| Crystal | Symmetry | Case | Method | Net moment [μB per atom] |
|---|---|---|---|---|
| FePt4 | I4/m | (100) facet, thickness t = 6.1 Å | DFT (r2SCAN) | 0.9 |
| YCr2O6 | P-31m | (10-11) facet, thickness t = 12.7 Å | DFT (PBEsol) | 0.3 |